First-principles data

Cs2AgGaCl6 (Fm-3m) by HSE → computed smallest direct gap 2.150 eV